Task: estimate the PET-OMAD-S+D3(BJ) (machine-learned potential) result for a sheet of InGaS2.
Answer: formation energy from the elements -0.55 eV atom⁻¹

Q: What does GFN1-xTB (tight binding) give for TiMoS4 in P-6m2, No. 187 (remark: doubtful: it relaxed to a cell whose proportions differ from the given one's by over 8%)?
A: The C44 is 3.66 GPa.

Task: estimate the LDA result for a two-dimensional crystal of molybdenum(IV) sulfide (two layers, parallel, S over S).
Answer: VBM depth below vacuum 5.92 eV

Task: estimate the LDA result for a sheet of MoTe2 (two layers, turned 180°, Te over Te).
Answer: conduction band minimum below the vacuum level 4.03 eV

Q: What does PBE+D3(BJ) give for a two-dimensional crystal of Ga2SeS?
A: The unit-cell edge length a is 3.691 Å, the average distance from each atom to its closest neighbor is 2.420 Å and the out-of-plane distance between the outermost atoms is 4.750 Å.

Task: estimate the r²SCAN result for Hg2TeSe in P3m1 (2 + 2 superlattice).
Answer: theoretical density 7.733 g/cm3, average distance from each atom to its closest neighbor 2.741 Å, unit-cell edge length a 4.516 Å, unit-cell parameter c 14.78 Å, average distance between Se and its 4 nearest neighbours 2.718 Å and average distance between Te and its 4 nearest neighbours 2.820 Å

Q: What does PBEsol give for Ga2NP in Pmn21, No. 31?
A: The atomic volume is 15.3 Å³ per atom.

Task: estimate the PBEsol result for InGaAl2P4 in Pm, No. 6 (3 + 3 superlattice).
Answer: average distance between Ga and its 4 nearest neighbours 2.387 Å and average distance between In and its 4 nearest neighbours 2.511 Å

Task: estimate the PBE+D3(BJ) result for a two-dimensional crystal of InGaSSe.
Answer: calculated direct band gap 1.974 eV

Q: What does MACE-MPA-0 (machine-learned potential) give for AlGaNP in Pm, No. 6 (1 + 1 superlattice)?
A: The atomic volume is 15.6 Å³ per atom.

Task: estimate the AM05 result for ScYInGaN4 in R3m (1 + 1 superlattice).
Answer: harmonic mean of the directional hole effective masses 0.615 mₑ

Task: estimate the PBEsol result for Zr6AlSn in Pm-3, No. 200.
Answer: calculated energy gap 0.00 eV

Q: What does AM05 give for YAgSn in P63mc, No. 186?
A: The calculated energy gap is 0.00 eV.

Q: What does PBE give for Mg2Co2N in P4/mmm, No. 123 (remark: not the ground state)?
A: The net magnetic moment μ is 0.32 μ_B/atom.

Task: estimate the PW91 result for a two-dimensional crystal of cobalt ditelluride (two layers, parallel, Te over Co).
Answer: E_vac − EF 4.87 eV

Task: estimate the PBEsol result for Li2TaNbO6 in R3, No. 146 (2 + 2 superlattice).
Answer: calculated energy gap 3.47 eV